Computed values

bond scission in a free TaF5(PH3) molecule to form TaF5 and PH3 / ωB97M-V//ωB97X-D3(BJ) (remark: not checked against measurements) / bond dissociation energy at 0 K: 0.56 eV